Simulation summary

With r2SCAN+rVV10, we obtain for the (110) facet of orthorhombic P6Sn2Sr5 [Pbam, orthorhombic] (Sr-terminated, with P, Sr and SnP2 beneath) a work function φ of 2.1 eV. With r2SCAN+rVV10, we obtain for the (001) surface of SrLaAgTe3 [Cmcm] (ending in half a plane of SrAgTe over Te, from the bulk band edges) an ionization potential (IP) of 5.1 eV. With r²SCAN, we obtain for Ca on Y's site next to a vacancy of Y in cubic Y2O3 [Ia-3] (remark: the host may rearrange around Ca_Y–v_Y(0); the host may rearrange around Ca_Y–v_Y(-1)) a charge-state transition level (0/1-) referenced to the VBM of 0.32 eV. Calculations on Zr replacing Ac in monoclinic AcAgCaTe3 [P21/m, monoclinic] (in the growth that favours it most) with r2SCAN+rVV10 with HSE06 band edges yield a formation energy in the +1 charge state with the Fermi level at the valence band maximum of 0.72 eV, a formation energy in the 0 charge state with the Fermi level at the valence band maximum of 1.81 eV and a formation energy in the -1 charge state with the Fermi level at the valence band maximum of 3.35 eV. With r²SCAN, we obtain for the (103) facet of tetragonal ScSn2 [I41/amd, tetragonal] (Sn-terminated, with Sn, Sn and Sc beneath) an isotropic surface stress f (tensile positive) of 1.5 N/m. With r²SCAN, we obtain for the (112) facet of tetragonal As2LaO8Y [I-4, tetragonal] (O-terminated, with 2 O beneath and, on the other side, O-terminated, with O beneath) an average surface energy of 1.07 J/m², an energy of filled surface states above the top of the valence band of 0.84 eV and an average of the principal surface stresses (mean of both faces, tension positive) of 2.2 N/m. Calculations on the (100) facet of monoclinic Mg5Rh [C2/m, monoclinic] (Mg-terminated, with Mg and MgRh beneath) with r²SCAN yield a γ_surf of 0.7 J/m². Calculations on the (100) facet of tetragonal O6Sn2Ti [P42/mnm, tetragonal] (terminated by 3 O, with TiSn2 beneath) with r²SCAN yield a surface relaxation Δz of the outer O atoms (relative to the slab center, outward positive) of 0.08 Å. With r²SCAN, we obtain for a neutral Al vacancy in rhombohedral scandium trialuminide [R-3m, rhombohedral] (site 18h at 0.16 0.84 0.56, Al-rich) an energy of formation with atoms fixed at their unrelaxed positions of 1.59 eV and a net magnetic moment change Δμ of 0.0 Bohr magnetons. With HSE, we obtain for the (110) surface of Mg3ZnSe4 [P-43m] (ending in MgZnSe2 over Mg2Se2, from the bulk band edges) an electron affinity χ of 3.6 eV. Calculations on a Cu vacancy in chalcopyrite BCuS2 with HSE yield a charge-state transition level (0/1-) referenced to the VBM of 0.13 eV and a charge-state transition level (0/1-) under the CBM of 2.64 eV. Calculations on the (10-10) surface of Sc2SbTe [P63/mmc] (ending in Te (out of Sc2Te) over 2 Sc (out of Sc2Te) and 2 Sb) with r2SCAN+rVV10 yield a surface relaxation Δz of the outer Te atoms (relative to the slab center, outward positive) of -0.11 Å. Calculations on Mo on W's site next to N on S's site in 2H-WS2 [P63/mmc] with HSE yield a binding energy E_b (positive means attraction) for (Mo(W)–N(S))⁰ formed from Mo(W)⁰ + N(S)⁰ of -0.08 eV and a binding energy E_b (positive means attraction) for (Mo(W)–N(S))¹⁻ formed from Mo(W)⁰ + N(S)¹⁻ of -0.09 eV. Calculations on the (101) facet of weberite-type La3O7Ta [Cmcm, orthorhombic] (terminated by half a plane of O, with O and O beneath, from the bulk band edges) with r²SCAN yield an ionization potential (IP) of 6.0 eV. Calculations on the (0001) surface of Ti4C3N [R-3m] (ending in half a plane of N over Ti) with r²SCAN yield an isotropic surface stress f (tensile positive) of -3.2 N/m. With r²SCAN, we obtain for the (001) facet of orthorhombic Cd2LaPd [Cmcm, orthorhombic] (Cd-terminated, with LaPd beneath) a surface relaxation Δz of the outer Cd atoms (relative to the slab center, outward positive) of -0.10 Å. Calculations on an O vacancy in triclinic C17H17ClN2O3 [P-1, triclinic] (site 2i at 0.36 0.1 0.65) with HSE yield a charge-state transition level (0/1-) referenced to the VBM of 3.13 eV and a charge-state transition level (0/1-) under the CBM of 0.35 eV. With r²SCAN, we obtain for the (011) surface of ZrNb2C2 [Immm] (ending in Nb over C) a work function φ of 3.5 eV. With r2SCAN+rVV10 with HSE06 band edges, we obtain for In replacing Cd in orthorhombic CdSeTe4Zn4 [Imm2, orthorhombic] a number of singly occupied orbitals in the +1 charge state of 0.00, a number of singly occupied orbitals in the 0 charge state of 1 and a number of singly occupied orbitals in the -1 charge state of 0.00. With r²SCAN, we obtain for the (10-10) facet of hexagonal CoGaLa3S7 [P63, hexagonal] (terminated by half a plane of Co, with S, S, LaS, LaS, GaS, La, S, S, S, S, La, GaS, LaS, LaS, S, S and 2 Co beneath) a γ_surf of 0.7 J/m². With r²SCAN, we obtain for wurtzite gallium arsenide [P63mc, hexagonal] a closest Ga–As contact distance of 2.45 Å. With r2SCAN with HSE06 band edges, we obtain for vanadium replacing Nb in orthorhombic CuNbS3 [Pnma, orthorhombic] (in the growth that favours it most) a formation energy in the +2 charge state with the Fermi level at the valence band maximum of 1.10 eV, a formation energy in the +1 charge state with the Fermi level at the valence band maximum of 1.37 eV, a formation energy in the 0 charge state with the Fermi level at the valence band maximum of 0.60 eV and a formation energy in the -1 charge state with the Fermi level at the valence band maximum of 1.33 eV. With r²SCAN, we obtain for the (100) facet of tetragonal hafnium oxide (HfO2-terminated, with HfO2 beneath) a γ_surf of 1.5 J/m². With r2SCAN+U on a learned potential's paths, we obtain for Sr vacancy (V(Sr)) diffusion in monoclinic FeO6Sr2Ta [P21/c, monoclinic] (ion charge: 2, path: the easiest) an E_m of 3.44 eV.